According to r²SCAN, the (011) surface of TiW3 (Immm) has a surface energy of 3.3 J m⁻².
According to r²SCAN, Co₃Si₂ (P3̄m1) has a modulus of rigidity (G) of 121 GPa and a Young modulus of 306 GPa.
At the r²SCAN level, Y₃₆VW₅O₇₂ (P1̄) shows a ΔH_f of -3.6 eV per atom.
According to RPBE, the (112̄1) surface of Gd₃Au₂In₃ (P6̄2m) has a RPBE ΔE_ads(*H) of -0.28 eV, an OH adsorption energy (RPBE) of -1.58 eV and a RPBE adsorption energy of H relative to that of OH of 1.30 eV.
At the DD-r²SCANH with spin-orbit coupling level, P₂Te₄O₁₃ (P2₁/c) shows a computed band gap of 5.4 eV.
At the HSE06, as a correction to r²SCAN level, the (0 0 1) surface of Hf₃SnO₈ (P2) (against: GaAs) shows an ionization energy (HSE06) of 8.35 eV and an electron affinity χ calculated with HSE06 of 2.84 eV.
At the the study of doping limits (r²SCAN, against HSE06's band edges) level, Aurivillius-phase strontium bismuth tantalum oxide (Cmc2₁) shows an n-type pinning energy below the CBM of 0.64 eV and a p-type dopability limit above the valence band edge of 1.39 eV.
According to r²SCAN+rVV10, the (011̄20) surface of ordered ZnSe₀.₈S₀.₂ (R3m) has an EA (semi-local DFT) of 4.05 eV and a depth of the valence band maximum below the vacuum level in semilocal DFT of 5.94 eV.